Calculated properties

At the strained cells' stresses (r2SCAN) level, lithium cadmium chloride (Li2CdCl4) (P4122, #91) (temperature: 600, bands: hse06, carriers: electrons, doping: 19) shows a longitudinal modulus, as AMSET was given it of 47 GPa.
According to r2SCAN+rVV10, a (100)-oriented RuTeSe surface (P213, #198) has an ionization energy of 5.1 eV.
According to r2SCAN meta-GGA, yttrium carbide (YC7) (C2/m, #12) has a volume of 10 Å³/atom.
At the phonons at Γ and the response to a field (r2SCAN+rVV10) level, cesium indium antimonide (CsInSb4) (Pnma, #62) (temperature: 600, bands: hse06, carriers: electrons, doping: 19) shows a static permittivity, as AMSET was given it of 11.9 and a polar phonon's effective energy of 11 meV.